DFT results

formula & symmetry & system & method & remark & substitution energy E_sub [eV] \\
\hline
Ba2MgRuO6 & Fm-3m & Sn substituting for Mg, 1 in 4 & HSE06 hybrid DFT & not the ground state; doubtful: the run may have ended in a false, metastable or unconverged electronic or spin state & -0.94 \\
orthorhombic Ba2Ag4Zn3Ga & C222, orthorhombic & lithium on the silver site (site 1 of 3), substituted fraction x = 1/12 & r2SCAN+SOC & doubtful: it includes the strain energy of another functional's geometry & 0.17 \\